1. CsMgNbO4 (F-43m): r2SCAN in-plane strain for the best match to a 4H-SiC(0001) substrate without symmetry breaking 0.4 %, smallest commensurate supercell area on 4H-SiC(0001) with strain ≤ 2% 33 Å², in-plane strain for the best simple match to a 4H-SiC(0001) substrate without symmetry breaking 0.4 %, lattice mismatch strain on 4H-SiC(0001) (best simple match) 0.4 %
2. cubic YMg (100)/TiSi2 (111) (Fddd) junction: r2SCAN+rVV10 work of separation (WoS) 3.03 J/m^2, smallest cross-interface atomic separation 2.67 angstrom, contact potential across the interface -1.57 eV
3. hexagonal GaS (0001)/trigonal Te (10-10) heterostructure: r2SCAN+rVV10 with HSE06 band edges valence band step from Te to GaS -1.36 eV, conduction band step from Te to GaS 0.510 eV
4. rhombohedral Ti5Al2C3 (0001)/hexagonal GaN (10-10) junction: r2SCAN+rVV10 (remark: this method failed a lab check: work of separation) work of separation (WoS) 3.93 J/m^2
5. C54 RuAl2 (001)/cubic GaP (100) junction: r2SCAN+rVV10 smallest cross-interface atomic separation 2.27 angstrom
6. tetragonal MnGa (110)/cubic AlP (110) interface, coincidence cell 2: r2SCAN+rVV10 with HSE06 band edges (remark: this method failed a lab check: a barrier's change between two metals on one substrate) Φ_Bn 0.668 eV, Φ_Bp 1.60 eV
7. Fm-3m KBr(100) on Fm-3m K2Se(111): r2SCAN+rVV10 work of separation (WoS) 0.252 J/m^2, smallest cross-interface atomic separation 3.17 angstrom, interface dipole potential 0.719 eV
8. face-centered cubic Au (100)/B1 NaI (100) interface: r2SCAN+rVV10 with HSE06 band edges (remark: this method failed a lab check: a barrier's change between two metals on one substrate) Φ_Bn 2.49 eV, Φ_Bp 1.98 eV
9. I4/mcm Ni2B(101) on Fm-3m CaS(100): r2SCAN+rVV10 smallest cross-interface atomic separation 2.25 angstrom, interface dipole potential 1.66 eV
10. Fm-3m Co2FeSi(111) on P-3m1 MgBr2(0001): r2SCAN+rVV10 (remark: this method failed a lab check: work of separation) work of separation (WoS) 0.417 J/m^2
11. InSe (0001) (P-6m2)/high-temperature hexagonal BaAl2O4 (0001) heterostructure: r2SCAN+rVV10 with HSE06 band edges valence band step from BaAl2O4 to InSe 1.14 eV, conduction band step from BaAl2O4 to InSe -3.40 eV
12. rhombohedral MoS2 (0001)/cubic Si (110) heterostructure, coincidence cell 3: r2SCAN+rVV10 with HSE06 band edges valence band step from Si to MoS2 -0.142 eV, conduction band step from Si to MoS2 0.153 eV
13. C15 PrPt2 (111)/β-Li3Sb (111) interface: r2SCAN+rVV10 with HSE06 band edges (remark: this method failed a lab check: a barrier's change between two metals on one substrate; 4f levels left out) Φ_Bn 0.223 eV, Φ_Bp 0.806 eV
14. R-3m SrNiF6(11-20) on C2/m Ga2O3(100): r2SCAN+rVV10 work of separation (WoS) 0.380 J/m^2, smallest cross-interface atomic separation 2.30 angstrom, interface dipole potential 0.383 eV
15. Fm-3m Al(100) on P-3m1 La2O3(0001), fit 2: r2SCAN+rVV10 with HSE06 band edges (remark: this method failed a lab check: a barrier's change between two metals on one substrate) Φ_Bn 1.48 eV, Φ_Bp 3.79 eV
16. InGaAs (In content 12.5%)–GaAsP (P content 12.5%) heterointerface, coherently strained to (001)-oriented GaAs: HSE06 + spin-orbit coupling conduction band step from In0.125Ga0.875As to GaAs0.875P0.125 0.215 eV, valence band step from GaAs0.875P0.125 to In0.125Ga0.875As 0.0965 eV, calculated band gap E_g of In0.125Ga0.875As 1.09 eV, calculated band gap E_g of GaAs0.875P0.125 1.40 eV
17. cubic TiW (110) [bcc (110)]/cubic ZnSe (110) interface: r2SCAN+rVV10 with HSE06 band edges (remark: this method failed a lab check: a barrier's change between two metals on one substrate) Φ_Bn 0.336 eV, Φ_Bp 2.01 eV
18. TiAl(101) on Al2O3(01−12) (corundum structure): r2SCAN+rVV10 (remark: this method failed a lab check: a work of adhesion's change between two substrates) interfacial cleavage energy 1.66 J/m^2, min(W_sep, 2γ_metal) 1.66 J/m^2, contact angle (CA) 101 °
19. CaHfO3 (R-3): r2SCAN heat of formation -3.6 eV atom⁻¹ [lab value: CaHfO3 (Pnma): formation enthalpy = -433 kcal/mol (298 K)]
20. Eu/AlGaSb2 (110): r2SCAN with HSE06 band edges (remark: this method failed a lab check: a barrier's change between two contacts on one III–V crystal; this method failed a lab check: a barrier's change between two nitrides or other such compounds on Si or Ge) Φ_Bn 0.261 eV, Φ_Bp 0.587 eV
21. PtSTe/PtSeS vdW heterojunction: r2SCAN+rVV10 with HSE06 band edges conduction band step from PtSeS to PtSTe 0.514 eV
22. trigonal HfS2 (0001)/rhombohedral In6WO12 (0001) heterostructure: r2SCAN+rVV10 with HSE06 band edges valence band step from In6WO12 to HfS2 0.807 eV, conduction band step from In6WO12 to HfS2 -1.07 eV
23. HfO2 (010) (Pbca)/wolframite-type NiWO4 (120) junction: r2SCAN+rVV10 work of separation (WoS) 1.57 J/m^2, smallest cross-interface atomic separation 1.94 angstrom, interface dipole potential 0.419 eV
24. Ba7SrPb4Ti4O24 (P-43m): r2SCAN G 88 GPa, Young's modulus (Y) 221 GPa